Relaxed structures from a DFT study of Cu substituting for Ti at the Σ5 (210)[001] symmetric tilt grain boundary in rock-salt TiN

They can include metastable forms and reference structures, such as a clean host or a free molecule. Learned potentials proposed many of the starting structures, and made any amorphous part.

A slab (CuN104Ti103), relaxed in r2SCAN with the first 24 atoms held:
208
Lattice="8.4644 0 0 0 9.4634 0 0 0 37.59" pbc="T T F"
N 0.002 2.404 16.917
N 4.234 2.404 16.917
N 2.118 7.136 16.917
N 6.35 7.136 16.917
Ti 0.002 4.137 17.78
Ti 4.234 4.137 17.78
N 2.118 4.226 17.819
N 6.35 4.226 17.819
Ti 2.118 8.869 17.78
Ti 6.35 8.869 17.78
N 0.002 8.958 17.819
N 4.234 8.958 17.819
Ti 2.118 4.101 19.817
Ti 6.35 4.101 19.817
N 0.002 4.18 19.779
N 4.234 4.18 19.779
Ti 0.002 8.833 19.817
Ti 4.234 8.833 19.817
N 2.118 8.911 19.779
N 6.35 8.911 19.779
N 2.118 2.36 20.672
N 6.35 2.36 20.672
N 0.002 7.091 20.672
N 4.234 7.091 20.672
N 2.12 0.584 6.494
N 6.352 0.584 6.494
N 0.004 5.316 6.494
N 4.236 5.316 6.494
Ti 0.003 0.618 6.674
Ti 4.236 0.618 6.674
Ti 2.12 5.35 6.674
Ti 6.352 5.35 6.674
N 0.003 2.353 7.429
N 4.236 2.353 7.429
N 2.119 7.085 7.429
N 6.352 7.085 7.429
Ti 2.119 2.285 7.564
Ti 6.351 2.285 7.564
Ti 0.003 7.017 7.564
Ti 4.235 7.017 7.564
Ti 0.003 4.173 8.279
Ti 4.236 4.173 8.279
N 2.119 4.289 8.341
N 6.351 4.289 8.341
Ti 2.119 8.905 8.279
Ti 6.352 8.905 8.279
N 0.003 9.021 8.341
N 4.235 9.021 8.341
N 2.119 1.426 9.33
N 6.351 1.426 9.33
N 0.003 6.158 9.33
N 4.235 6.158 9.33
Ti 0.003 1.433 9.385
Ti 4.235 1.433 9.385
Ti 2.119 6.165 9.385
Ti 6.351 6.165 9.385
Ti 2.119 3.395 10.248
Ti 6.351 3.395 10.248
Ti 0.003 8.126 10.248
Ti 4.235 8.126 10.248
N 0.003 3.34 10.267
N 4.235 3.34 10.267
N 2.119 8.072 10.267
N 6.351 8.072 10.267
Ti 2.119 0.504 11.205
Ti 6.351 0.504 11.206
Ti 0.003 5.236 11.206
Ti 4.235 5.236 11.206
N 0.003 0.5 11.26
N 4.235 0.5 11.26
N 2.119 5.231 11.26
N 6.351 5.231 11.26
Ti 0.003 2.392 12.173
N 2.119 2.396 12.162
Ti 4.235 2.392 12.173
N 6.351 2.396 12.162
N 0.003 7.128 12.162
Ti 2.119 7.124 12.173
N 4.235 7.128 12.162
Ti 6.351 7.124 12.173
N 0.003 4.29 13.081
Ti 2.119 4.28 13.138
N 4.235 4.29 13.081
Ti 6.351 4.28 13.138
Ti 0.003 9.011 13.138
N 2.119 9.022 13.081
Ti 4.235 9.011 13.138
N 6.351 9.022 13.081
Ti 2.118 1.411 14.069
Ti 6.351 1.411 14.069
N 0.002 1.458 14.07
N 4.234 1.458 14.07
Ti 0.002 6.143 14.069
Ti 4.234 6.143 14.069
N 2.118 6.189 14.07
N 6.35 6.189 14.07
Ti 0.002 3.374 14.971
N 2.118 3.354 15.014
Ti 4.234 3.374 14.971
N 6.35 3.354 15.014
N 0.002 8.086 15.014
Ti 2.118 8.105 14.971
N 4.234 8.086 15.014
Ti 6.35 8.105 14.971
N 2.118 0.5 15.995
N 6.35 0.5 15.995
Ti 0.002 0.594 16.031
Ti 4.234 0.594 16.031
N 0.002 5.232 15.995
N 4.234 5.232 15.995
Ti 2.118 5.326 16.032
Ti 6.351 5.325 16.032
Ti 2.118 2.451 16.755
Ti 6.35 2.451 16.755
Ti 0.002 7.183 16.755
Ti 4.234 7.183 16.755
Ti 4.236 2.411 20.836
Ti 8.463 2.411 20.835
Ti 2.118 7.141 20.835
Ti 6.35 7.141 20.838
N 0 0.454 21.596
N 4.235 0.454 21.596
Ti 2.118 0.561 21.568
Ti 6.35 0.557 21.561
N 2.118 5.189 21.602
N 6.35 5.189 21.602
Ti 0.003 5.286 21.567
Ti 4.233 5.286 21.567
N 0.002 3.311 22.583
Ti 2.117 3.328 22.61
N 4.234 3.31 22.582
Ti 6.351 3.331 22.618
N 2.118 8.041 22.58
N 6.35 8.041 22.583
Ti 0.002 8.058 22.626
Ti 4.234 8.058 22.626
N 2.118 1.405 23.502
Ti 4.239 1.363 23.514
N 6.35 1.413 23.528
Ti 8.462 1.363 23.514
N 0.002 6.144 23.528
Ti 2.118 6.097 23.525
N 4.233 6.144 23.529
Ti 6.35 6.094 23.527
Ti 0.007 4.235 24.464
N 2.118 4.247 24.506
Ti 4.23 4.235 24.463
N 6.35 4.246 24.516
N 0.005 8.981 24.516
Ti 2.118 8.966 24.465
N 4.232 8.981 24.516
Ti 6.351 8.963 24.467
Ti 2.119 2.331 25.384
N 0.005 2.353 25.423
N 4.231 2.353 25.423
Ti 6.35 2.359 25.441
Ti 0.009 7.084 25.429
N 2.118 7.084 25.429
Ti 4.228 7.083 25.43
N 6.351 7.081 25.433
N 2.119 0.479 26.344
N 6.351 0.462 26.339
N 0.004 5.183 26.338
N 4.233 5.183 26.338
Ti 0.001 0.482 26.381
Ti 4.236 0.481 26.381
Ti 2.119 5.171 26.45
Ti 6.35 5.198 26.391
N 2.119 3.273 27.25
N 6.351 3.3 27.328
N 0.004 8.033 27.328
N 4.233 8.033 27.329
Ti 2.119 8.109 27.348
Ti 6.351 8.09 27.342
Ti 0.051 3.362 27.375
Ti 4.187 3.363 27.375
Ti 6.351 1.391 28.215
Ti 2.118 1.47 28.213
Ti 0.053 6.079 28.218
Ti 4.184 6.08 28.218
N 6.351 6.126 28.244
N 2.119 6.175 28.229
N 0.012 1.399 28.272
N 4.226 1.399 28.272
N 4.273 4.259 29.236
N 8.429 4.259 29.236
Ti 6.351 4.111 29.278
Ti 0.005 8.864 29.316
Ti 4.232 8.864 29.316
N 2.119 8.962 29.274
N 6.351 8.972 29.25
Ti 2.119 6.921 30.049
Ti 6.351 6.968 29.994
Ti 4.245 2.271 30.059
Ti 8.456 2.271 30.059
N 0.003 7.019 30.125
N 4.234 7.019 30.126
N 2.119 2.176 30.154
N 6.351 2.319 30.167
Ti 6.351 0.572 30.917
Ti 4.265 5.272 30.908
Ti 8.438 5.272 30.908
Ti 2.119 0.49 30.962
N 4.239 0.527 31.084
N 8.463 0.527 31.084
Cu 2.119 3.689 31.147
N 6.351 5.267 31.064
N 2.118 5.475 31.361

A slab (CuN104Ti103), relaxed in r2SCAN with the first 24 atoms held:
208
Lattice="8.4644 0 0 0 9.4634 0 0 0 37.59" pbc="T T F"
N 0.002 2.404 16.917
N 4.234 2.404 16.917
N 2.118 7.136 16.917
N 6.35 7.136 16.917
Ti 0.002 4.137 17.78
Ti 4.234 4.137 17.78
N 2.118 4.226 17.819
N 6.35 4.226 17.819
Ti 2.118 8.869 17.78
Ti 6.35 8.869 17.78
N 0.002 8.958 17.819
N 4.234 8.958 17.819
Ti 2.118 4.101 19.817
Ti 6.35 4.101 19.817
N 0.002 4.18 19.779
N 4.234 4.18 19.779
Ti 0.002 8.833 19.817
Ti 4.234 8.833 19.817
N 2.118 8.911 19.779
N 6.35 8.911 19.779
N 2.118 2.36 20.672
N 6.35 2.36 20.672
N 0.002 7.091 20.672
N 4.234 7.091 20.672
N 2.12 0.584 6.494
N 6.352 0.584 6.494
N 0.004 5.316 6.494
N 4.236 5.316 6.494
Ti 0.004 0.618 6.673
Ti 4.236 0.618 6.673
Ti 2.12 5.35 6.673
Ti 6.352 5.35 6.673
N 0.003 2.353 7.429
N 4.236 2.353 7.429
N 2.119 7.085 7.429
N 6.352 7.085 7.429
Ti 2.119 2.285 7.563
Ti 6.352 2.285 7.563
Ti 0.003 7.017 7.563
Ti 4.236 7.017 7.563
Ti 0.003 4.173 8.278
Ti 4.236 4.173 8.278
N 2.119 4.289 8.34
N 6.352 4.289 8.34
Ti 2.119 8.905 8.279
Ti 6.352 8.905 8.279
N 0.003 9.021 8.34
N 4.236 9.021 8.34
N 2.119 1.426 9.33
N 6.352 1.426 9.33
N 0.003 6.158 9.33
N 4.236 6.158 9.33
Ti 0.003 1.433 9.385
Ti 4.235 1.433 9.385
Ti 2.119 6.164 9.385
Ti 6.351 6.164 9.385
Ti 2.119 3.395 10.248
Ti 6.351 3.394 10.248
Ti 0.003 8.127 10.248
Ti 4.235 8.127 10.248
N 0.003 3.34 10.267
N 4.235 3.34 10.267
N 2.119 8.072 10.267
N 6.351 8.072 10.267
Ti 2.119 0.504 11.205
Ti 6.351 0.504 11.205
Ti 0.003 5.236 11.205
Ti 4.235 5.236 11.205
N 0.003 0.5 11.26
N 4.235 0.5 11.26
N 2.119 5.231 11.26
N 6.351 5.231 11.26
Ti 0.003 2.392 12.174
N 2.119 2.396 12.162
Ti 4.235 2.392 12.174
N 6.351 2.396 12.162
N 0.003 7.128 12.162
Ti 2.119 7.124 12.173
N 4.235 7.128 12.162
Ti 6.351 7.124 12.173
N 0.003 4.29 13.081
Ti 2.119 4.28 13.137
N 4.235 4.29 13.081
Ti 6.351 4.28 13.137
Ti 0.003 9.011 13.138
N 2.119 9.022 13.081
Ti 4.235 9.011 13.138
N 6.351 9.022 13.081
Ti 2.118 1.412 14.067
Ti 6.351 1.412 14.067
N 0.002 1.457 14.07
N 4.234 1.457 14.07
Ti 0.002 6.143 14.069
Ti 4.234 6.143 14.069
N 2.118 6.19 14.07
N 6.35 6.19 14.07
Ti 0.002 3.374 14.971
N 2.118 3.355 15.013
Ti 4.234 3.374 14.971
N 6.35 3.355 15.013
N 0.002 8.086 15.014
Ti 2.118 8.106 14.971
N 4.234 8.086 15.014
Ti 6.35 8.106 14.971
N 2.118 0.5 15.995
N 6.35 0.5 15.995
Ti 0.002 0.595 16.031
Ti 4.234 0.595 16.03
N 0.002 5.232 15.996
N 4.234 5.232 15.996
Ti 2.118 5.326 16.031
Ti 6.351 5.326 16.031
Ti 2.118 2.451 16.754
Ti 6.35 2.451 16.754
Ti 0.002 7.183 16.755
Ti 4.234 7.183 16.755
Ti 0.002 2.409 20.835
Ti 4.234 2.411 20.84
Ti 2.12 7.137 20.829
Ti 6.348 7.137 20.829
N 0.002 0.456 21.599
N 4.234 0.458 21.6
Ti 2.119 0.552 21.555
Ti 6.35 0.552 21.554
N 2.118 5.184 21.599
N 6.35 5.185 21.599
Ti 0.002 5.288 21.562
Ti 4.234 5.289 21.57
N 0.002 3.313 22.582
Ti 2.117 3.328 22.622
N 4.234 3.312 22.584
Ti 6.351 3.328 22.622
N 2.119 8.04 22.577
N 6.349 8.039 22.577
Ti 0.002 8.061 22.622
Ti 4.234 8.067 22.621
Ti 0.002 1.371 23.512
N 2.118 1.414 23.525
Ti 4.234 1.367 23.522
N 6.35 1.414 23.525
N 0.002 6.142 23.518
Ti 2.121 6.094 23.513
N 4.234 6.145 23.526
Ti 6.348 6.094 23.513
Ti 0.002 4.241 24.474
Ti 4.235 4.231 24.471
N 2.118 4.25 24.515
N 6.351 4.25 24.515
N 0.002 8.966 24.481
Ti 2.121 8.97 24.463
N 4.234 8.98 24.511
Ti 6.348 8.97 24.463
N 0.003 2.351 25.425
Ti 2.116 2.355 25.437
N 4.234 2.352 25.432
Ti 6.353 2.356 25.437
Ti 0.003 7.074 25.425
N 2.12 7.084 25.43
Ti 4.235 7.082 25.416
N 6.35 7.085 25.43
Ti 0.002 0.436 26.331
N 2.118 0.464 26.337
N 6.351 0.464 26.337
N 0.002 5.177 26.345
N 4.235 5.192 26.339
Ti 4.235 0.468 26.382
Ti 2.107 5.203 26.398
Ti 6.362 5.204 26.397
N 2.117 3.306 27.332
N 6.352 3.306 27.332
N 0.003 8.044 27.309
N 4.235 8.044 27.332
Ti 0.004 3.33 27.383
Ti 4.234 3.351 27.361
Ti 2.12 8.099 27.352
Ti 6.35 8.099 27.352
N 0.003 1.364 28.185
Ti 2.046 1.397 28.207
Ti 6.424 1.397 28.206
Ti 4.234 6.128 28.214
Ti 0.003 6.161 28.181
N 4.235 1.395 28.272
N 2.115 6.137 28.262
N 6.355 6.137 28.262
Ti 2.13 4.13 29.308
Ti 6.34 4.13 29.307
N 4.235 4.248 29.259
N 0.003 4.263 29.26
Ti 0.003 8.942 29.298
N 2.114 9.003 29.262
N 6.356 9.003 29.261
Ti 4.235 8.898 29.357
Ti 4.235 2.246 30.03
Ti 2.105 6.994 30.028
Ti 6.364 6.994 30.028
N 2.164 2.326 30.123
N 6.306 2.327 30.123
N 0.003 7.062 30.144
N 4.235 7.058 30.163
Cu 0.004 2.321 30.378
Ti 2.032 0.625 30.916
Ti 6.438 0.625 30.916
Ti 0.003 5.307 30.89
Ti 4.235 5.327 30.918
N 4.236 0.576 31.076
N 2.11 5.287 31.082
N 6.359 5.287 31.082
N 0.003 0.477 31.157
